First-principles data

crystal & space group & case & theory & remark & substitution energy [eV] \\
\hline
D0c Pt$_{3}$Al & - & substitutional magnesium impurity at the aluminum site (Mg$_{Al}$), site fraction 1/8 & DFT-r2SCAN & - & 0.62 \\
M-type lutetium tantalate & - & substitutional iridium impurity at the lutetium site (Ir$_{Lu}$), site fraction 1/4 & MACE-MPA-0 (machine-learned potential) & - & 10.42 \\
Sc3GeN2 & P63/mmc & O substituting for N, 1 in 12 & r²SCAN+D3(BJ)-ATM & doubtful: it includes the strain energy of another functional's geometry & -2.24 \\
orthorhombic Ca$_{2}$RhPt$_{3}$Si$_{4}$ & C222 & substitutional hafnium impurity at the calcium site (Hf$_{Ca}$), site fraction 1/6 & DFT-PBEsol & - & 0.68 \\
rhombohedral Zr$_{4}$O & R$\bar{3}$ & substitutional chlorine impurity at the oxygen site (Cl$_{O}$) (site 1 of 2), site fraction 1/6 & DFT-r2SCAN & doubtful: two programs disagree under PBEsol & 4.56 \\
pyrochlore Tl$_{2}$Pt$_{2}$O$_{7}$ & - & substitutional cadmium impurity at the thallium site (Cd$_{Tl}$), site fraction 1/8 & MS1 & doubtful: it includes the strain energy of another functional's geometry & -0.15 \\
MgGeP2 & I-42d & Nb substituting for Ge, 1 in 8 & DFT-PBEsol & - & 0.54 \\
Y4IrTe3 & Cmmm & Lu substituting for Y (next to 2 Ir and 4 Te), 1 in 16 & DFT-r2SCAN & - & 0.29 \\